Computed values

Q: What does r2SCAN give for the (001) surface of Ni3Pt4Ga in I4/mmm?
A: The work function is 4.49 eV.

Q: What does r2SCAN give for the (111) face of Ag2PdY in I4/mmm?
A: The work function is 3.78 eV.

Q: What does r2SCAN give for the (131) face of NiTmGe3 in Cmmm (non-spin-polarized)?
A: The work function is 4.14 eV.

Task: estimate the r2SCAN result for the (041) face of ScSi3 in Cmcm.
Answer: work function 4.59 eV

Q: What does r2SCAN give for the (122) surface of Mg4In5Ga in P-1?
A: The work function is 3.82 eV.

Task: estimate the r2SCAN result for the (331) face of InLi in Fd-3m.
Answer: work function 3.74 eV

Q: What does r2SCAN give for the (001) surface of Ca7TiIr16O48 in C2/m?
A: The work function is 5.84 eV.

Task: estimate the r²SCAN+rVV10 result for the (100) face of Zn2Au2Ba in P4/nmm.
Answer: work function 3.44 eV

Task: estimate the r2SCAN result for the (100) face of BeCoTa4 in I422 (non-spin-polarized).
Answer: work function 4.10 eV

Q: What does r2SCAN give for the (211) face of Pt2La2O7 in Fd-3m?
A: The work function is 4.74 eV.

Task: estimate the r2SCAN result for the (001) face of Zr4HfN5 in I4/m.
Answer: work function 2.15 eV

Task: estimate the r2SCAN result for the (10-11) surface of InSnO2 in R-3m.
Answer: work function 4.41 eV

Task: estimate the r²SCAN+rVV10 result for the (110) face of half-Heusler InLiGe in F-43m.
Answer: work function 3.80 eV

Task: estimate the r2SCAN result for the (102) surface of Ti3Cu in P4/mmm.
Answer: work function 4.32 eV

Q: What does r²SCAN+rVV10 give for the (001) surface of K5Bi4 in C2/m?
A: The work function is 2.32 eV.

Q: What does r2SCAN give for the (11-2) face of Nb5TiC4 in C2/m?
A: The work function is 3.92 eV.